DFT results

[GGA-PBEsol] zinc metagermanate ilmenite, Cu at the Zn position, substitution level 1/8: net spin moment of the cell = 1 μB, largest spin moment on one atom = 0.629 μB
[r²SCAN] SrAlNbO5 in #15, Sn at the Al position, substitution level 1/4: net spin moment of the cell = 1 μB, largest spin moment on one atom = 0.110 μB
[HSE06+D3(BJ)] HfTaSnSe6 in #156, vanadium at the Ta position, substitution level 1/4: net spin moment of the cell = 2 μB, largest spin moment on one atom = 1.897 μB
[GGA-PBEsol] GaAlP2 in #5, neutral antisite P on the Ga sublattice (site 1 of 4), supercell of 32 atoms (remark: doubtful): net spin moment of the cell = 0.242 μB, largest spin moment on one atom = 0.033 μB
[TM] Ba2ZrGeO6 in #225, Ga at the Ge position, substitution level 1/4 (remark: doubtful): net spin moment of the cell = 0.319 μB, largest spin moment on one atom = 0.025 μB
[r²SCAN] 2H-silicon carbide in #186, Au at the Si position, doped with 4.17% gold: net spin moment of the cell = 3 μB, largest spin moment on one atom = 0.426 μB
[SOGGA11] UAsSb in #129, neutral Sb vacancy, supercell of 24 atoms (remark: doubtful): net spin moment of the cell = 0.000 μB
[PBEsol+U+D3(BJ)-ATM] α-UH2O4, Np at the U position, substitution level 1/8: net spin moment of the cell = 1 μB, largest spin moment on one atom = 0.801 μB
[r²SCAN+rVV10] SrBi2O4 in #12, Pd at the Bi position (site 2 of 2), doped with 12.5% palladium: net spin moment of the cell = 1 μB, largest spin moment on one atom = 0.396 μB
[r²SCAN] Sc4Al3N7 in #160, C at the N position (site 2 of 7), doped with 14.3% carbon (remark: doubtful): net spin moment of the cell = 0.070 μB, largest spin moment on one atom = 0.053 μB
[GGA-PBEsol] cesium hydride in #194, neutral H vacancy, supercell of 36 atoms: net spin moment of the cell = 1 μB, largest spin moment on one atom = 0.021 μB
[r²SCAN+rVV10] double perovskite Ca2OsInO6, neutral Ca vacancy, supercell of 40 atoms (remark: not the ground state): net spin moment of the cell = 10 μB, largest spin moment on one atom = 1.380 μB
[r²SCAN] Mg3Cd2ZnSe6 in #156, Bi at the Se position (next to 1 Mg and 3 Zn), substitution level 1/24 (remark: doubtful: the moment doesn't fit the electron count, so bands are partly filled on this k-mesh): net spin moment of the cell = 0.778 μB, largest spin moment on one atom = 0.223 μB
[GGA-PBEsol] MgCdS2 in P-4m2, Au substituting for Mg, 1 in 8: net spin moment of the cell = 0.926 μB, largest spin moment on one atom = 0.253 μB
[TASK] CsH6AsC2Se2 in #15, Ge at the As position, substitution level 1/4: net spin moment of the cell = 1 μB, largest spin moment on one atom = 0.233 μB
[rVV10] Re2S3Te in P-1, I substituting for S (site 2 of 3), 1 in 18: net spin moment of the cell = 1 μB, largest spin moment on one atom = 0.411 μB